Calculated properties

When Si on Zn's site next to Sn on Zn's site in wurtzite ZnO (P63mc) (charge +2, Cs symmetry) is calculated with RPBE at r2SCAN's lattice, the mean separation of the defect's silicon atom from 4 neighbouring oxygen atoms is 1.660 Å.